DFT results

crystal, system, method, remark, result
a-Ta₂O₅ with OH coverage of 4.7 nm⁻², "C atom (in C6H16HfN2; bonded to 3 H and C; one of 2 alike) of the adsorbed product of the step O-H* + O-Hf(NEtMe)3* → (O)2Hf(NEtMe)2* + HNEtMe (earlier: Hf(NEtMe)4 binds at O-H and loses NEtMe as HNEtMe), surface coverage 0.79 nm⁻²", r²SCAN ΔSCF on r²SCAN+rVV10 geometries, "its lab check passed, but had no case like this; one small patch, and a learned potential made the glass; the surface is metastable, as it has a lower form; the product may have lower forms", "core-level C 1s binding energy (from the vacuum level of the adsorbate-free surface, calibrated to one measured line) 289.42 eV"
a single Ta adatom on Ni(111) under 1.5% of biaxial tension, -, transition-state theory on r²SCAN+rVV10 with RPBE's prefactor, "not checked against measurements; only a scale, as the barrier is under 3 kT", rate per path of hopping in the easiest direction (400 °C) 1.6e+11 s⁻¹